Simulation summary

Within r2SCAN, monoclinic Sc$_{6}$GeSe$_{5}$ [C2/m] is found to have a density of 4.96 g/cm³, an energy relative to competing phases of 0 meV/atom, an E$_{coh}$ of 5.11 eV atom⁻¹ and a DOS(E$_{F}$) of 0.51 per eV per atom. orthorhombic ordered In$_{0.5}$Ga$_{0.5}$N(120) surface [Pna2$_{1}$] was studied in r2SCAN, where its surface energy γ equals 1.61 J/m^2. trigonal Na$_{15}$MgRh$_{8}$F$_{48}$ [P312] was studied in r2SCAN, where its V/N equals 13.0 Å³ per atom. Within r2SCAN+rVV10, monoclinic V$_{7}$Te$_{10}$ [C2/m] (remark: the magnetic order is undecided) is found to have a magnetic moment per atom of 0.89 μB/atom. Within r2SCAN, monoclinic GeAs$_{2}$O$_{5}$(001) surface [P2$_{1}$] is found to have a valence band maximum below the vacuum level of 6.37 eV. Within r2SCAN, monoclinic CaBi$_{7}$Cu$_{7}$TcO$_{8}$Se$_{8}$ [Pm] is found to have a magnetic moment per atom of 0.00 μB/atom. Within HSE06, triclinic Mg$_{5}$Ta$_{4}$O$_{15}$ [P1] is found to have a calculated energy gap of 5.19 eV. Within rev-vdW-DF2, hexagonal TiTa$_{3}$S$_{6}$ [P6$_{3}$/mcm] (remark: the magnetic order is undecided) is found to have a magnetic moment per atom of 0.10 μB/atom. Within the study of a defect in HSE06 (with r2SCAN's lattice and size correction), H$_\text{i}$ in tetragonal Cu$_{2}$BeSiTe$_{4}$ [I$\bar{4}$] is found to have a depth of the defect donor level from the conduction band edge (HSE06 hybrid functional) of 1.00 eV, a HSE06 acceptor ionisation energy of the defect, measured from the top of the valence band of 0.45 eV, a deepest defect energy level above the VBM or below the CBM, whichever is closer (DFT-HSE06) of 0.45 eV and a H⁺ interstitial formation energy at the valence band edge with respect to gas-phase H$_{2}$ (HSE06 hybrid functional) of 1.56 eV. Within PBEsol, monoclinic NaLaMgTeO$_{6}$ [P2$_{1}$] (elements: metals) is found to have an E$_{form}$ of the lowest-energy stoichiometric antisite pair of 0.44 eV. Experiment gives FeSi (phase not stated) a saturation moment per atom of 0.1 μB (5 K, disordered alloy, per Fe atom, magnetisation measurements). epsilon-FeSi was studied in r2SCAN (remark: the magnetic order is undecided), where its maximum on-site magnetic moment equals 1.50 Bohr magnetons, its magnetization equals 0.00 T, its magnitude of the spin polarization at the Fermi level equals 0.00 % and its energy gain of the FM state over the most stable alternative spin configuration equals -3 meV per magnetic atom. Within r2SCAN, tetragonal Ca$_{5}$Ag$_{2}$Bi [I4/mcm] is found to have a V/N of 30.5 Å³ per atom. Within r2SCAN, tetragonal Sc$_{2}$Ti$_{2}$O$_{5}$Se$_{2}$ [I4/mmm] is found to have a calculated energy gap of 0.59 eV. Within the study of adsorption in HSE06+D4 (starting from r2SCAN's structures), hexagonal RuIr$_{3}$Zn$_{12}$(0001) surface [P$\bar{6}$m2] is found to have a C adsorption energy (HSE06+D4) of 3.65 eV. H$_\text{i}$ in tetragonal TiTaC$_{2}$ [I4$_{1}$/amd] was studied in revTPSS (remark: in a cell of 16 atoms), where its E$_{bind}$ (single H interstitial) equals -1.66 eV and its volume occupied by a single inserted H atom equals 2.8 Å³. orthorhombic ScMnB$_{4}$ [Cmmm] was studied in r2SCAN, where its magnetic moment per atom equals 0.00 μB/atom. Within r2SCAN, orthorhombic Y$_{3}$Th$_{5}$Co$_{5}$Si$_{9}$ [Amm2] is found to have a bulk modulus of 93 GPa. Within r2SCAN, monoclinic Pt$_{6}$Al$_{3}$Ge$_{2}$Si [P2$_{1}$] is found to have a magnetic moment per atom of 0.00 μB/atom. V$_\text{As}$ in tetragonal K$_{4}$Li$_{2}$CaSiAs$_{4}$ [I$\bar{4}$2m] was studied in the study of a defect in DD-RSH-CAM (with r2SCAN's lattice and size correction), where its DD-RSH-CAM donor ionization energy equals 0.55 eV and its min(E$_{T}$ − E$_{V}$, E$_{C}$ − E$_{T}$) for the deepest defect level in DD-RSH-CAM equals 0.67 eV. monoclinic ordered Hg$_{17}$CdO$_{19}$ [C2] was studied in HSE06, where its formation enthalpy equals -0.27 eV atom⁻¹. tetragonal Tl$_{3}$GaTe$_{4}$ [I$\bar{4}$2m] (start: HSE06) was studied in GW (G0W0 from HSE06), where its calculated energy gap equals 0.59 eV. orthorhombic Y$_{2}$NiZn [Amm2] was studied in r2SCAN, where its formation enthalpy equals -0.34 eV atom⁻¹. Within r2SCAN, orthorhombic TiV$_{2}$CrTc$_{2}$ [Cmmm] is found to have a shear modulus G of 102 GPa and a modulus of elasticity of 262 GPa. Within r2SCAN, tetragonal Ti$_{4}$MoB$_{2}$HTe [I4/mcm] (face: (0 0 1)) is found to have an area-weighted mean surface energy from the Wulff construction of 1.76 J/m^2, a Wulff area ratio A$_{hkl}$/A$_{total}$ for the dominant form of 41 %, an equilibrium crystal shape (ECS) flatness of 1.83, an elongation of the crystal's equilibrium form of 1, an equilibrium crystal shape (ECS) sphericity Ψ of 0.88 and a 5 nm particle formation energy of -0.526 eV atom⁻¹. CoTi2Ta3O12 [Cmmm] was studied in r2SCAN, where its magnetic moment per atom equals 0.11 μB/atom. orthorhombic Mg$_{6}$ZnAlSbTe$_{7}$ [Pma2] was studied in a search for surface states (r2SCAN+rVV10) (remark: may differ on a face or cut of like energy), where its calculated combined extension of occupied and unoccupied surface states into the gap equals 0.04 eV, its calculated extent of occupied surface states into the band gap equals 0.04 eV and its calculated extent of unoccupied surface states into the band gap equals 0.00 eV. Within r2SCAN, Hf13Mo3N16 [P3m1] is found to have a magnetic moment per atom of 0.00 μB/atom. monoclinic LiCu$_{2}$SbO$_{4}$(11$\bar{1}$) surface [C2/c] was studied in r2SCAN, where its valence band maximum below the vacuum level equals 4.96 eV. trigonal Ta$_{6}$In$_{3}$C$_{4}$ [P$\bar{3}$m1] was studied in r2SCAN, where its V/N equals 15.0 Å³ per atom. rhombohedral LaBN$_{2}$ [R$\bar{3}$c] was studied in r2SCAN+rVV10, where its density equals 5.72 g/cm³, its energy relative to competing phases equals 19 meV/atom and its E$_{coh}$ equals 6.63 eV atom⁻¹. Within r2SCAN, trigonal MgAl$_{10}$O$_{15}$ [P3] is found to have a magnetic moment per atom of 0.00 μB/atom. Within r2SCAN, trigonal MnCoAs$_{2}$ [P$\bar{3}$m1] is found to have a formation enthalpy of -0.34 eV atom⁻¹.